Computed values

At the optB88-vdW//rev-vdW-DF2 level, HCOO adsorbed on the Rh(211) surface with 1.7 preadsorbed Cp ligands per nm² (1.78 nm² of surface per periodic cell) (remark: the same calculation in rev-vdW-DF2 missed its lab check on clean surfaces; the search may have missed a lower arrangement of the layer) shows a formation energy E_f with respect to gaseous H2O, CH4 and H2 of 0.49 eV.